DFT results

Compound  Symmetry  Method  Color coordinate L*  CIE 1976 a* coordinate  b*  C* (CIELAB color)
Ni₂Sn₅  No. 15  r2SCAN meta-GGA  86  1  2  2
Ca₂Pd₄GeSi₃  No. 115  r2SCAN meta-GGA  86  -2  13  13
LaMg5Ir2  Immm  r2SCAN meta-GGA  80  0.00  6  6
YRuSi₂  No. 11  r2SCAN meta-GGA  70  -2  1  2
Nb₄W₃Mo  No. 47  r2SCAN meta-GGA  78  2  -1  2
ErAu  Cmcm  r2SCAN meta-GGA  83  1  5  5
LaPd6B  R-3m  r2SCAN meta-GGA  74  4  1  4
Zr₂Pd₂P₃  No. 12  r2SCAN meta-GGA  75  0.00  4  4
Mn23C6  Fm-3m  r2SCAN meta-GGA  79  -1  2  2
Hf3Co2Cu  Cmmm  r2SCAN meta-GGA  72  2  0.00  2
Y2ScPd3  P-3m1  r2SCAN meta-GGA  75  6  18  19
ZrMnNi  No. 74  r2SCAN meta-GGA  80  -3  4  5
YTaC₂  No. 62  r2SCAN meta-GGA  72  -1  5  5
Sr₃Ni₂Ir₇  No. 166  r2SCAN meta-GGA  86  -2  1  2
Y₂PtAl₃  No. 194  r2SCAN meta-GGA  78  -6  7  9
Mg₄PdAu₅  No. 12  r2SCAN meta-GGA  90  0.00  5  5
LaRhBi₂  No. 139  r2SCAN+rVV10  76  2  4  4
LaPd2Au  Pmma  r2SCAN meta-GGA  76  2  4  4
Y₈Ge₃SeS₄  No. 166  r2SCAN meta-GGA  64  1  2  2
Zn₈Ga  No. 139  r2SCAN meta-GGA  95  2  10  10
TaFe₄Pt  No. 216  r2SCAN meta-GGA  81  0.00  1  1
Ca₂In₉Sn  No. 123  r2SCAN meta-GGA  94  0.00  2  2
Ba₂Mg₂Al₁₅  No. 166  r2SCAN meta-GGA  90  0.00  0.00  1
Zr₂PtSi  No. 38  r2SCAN meta-GGA  77  -2  6  6
AuGaAl  No. 216  r2SCAN meta-GGA  68  22  -13  25
YSc₅Sb₆  No. 12  r2SCAN+rVV10  72  1  0.00  1
SrAu₄ZnIn  No. 119  r2SCAN meta-GGA  86  -3  4  5
MgZr₆Zn  No. 123  r2SCAN meta-GGA  80  2  6  6
Hf₄NiP  No. 124  r2SCAN meta-GGA  77  2  1  2
CaSc2Se3  Immm  r2SCAN meta-GGA  38  27  -5  28
EuPd₃S₄  No. 223  r2SCAN meta-GGA  71  2  2  3
Co  Im-3m  r2SCAN meta-GGA  72  -3  -12  12